PBEsol ΔSCF on HSE06 geometries gives a Si atom (bonded to 2 O at 1.65 to 1.66 Å and 2 Si at 2.34 to 2.35 Å; 0.6 Å into the Si from the interface) in a stack of SiO2 film on the Si(001) substrate (remark: atoms' shifts narrowly missed their lab check; one small model of the interface; the frozen core made Si's shifts 12% too large in test molecules) a ΔBE(Si 2p) vs. the mean in the Si interior of 1.74 eV, a Si 2p XPS shift (initial-state part, referenced to the average peak position inside the Si) of 1.08 eV and a final-state screening component of the Si 2p XPS shift from the mean line in the bulk-like region of the Si of 0.66 eV.

rev-vdW-DF2//r2SCAN+rVV10 predicts that GaMe3 adsorbed on fluorinated α-Al2O3(0001), with 15.3 bridging F per nm² (coverage 0.73 per nm², intact) (remark: not checked against measurements) has an energy of adsorption, negative when adsorption is favorable of -0.33 eV.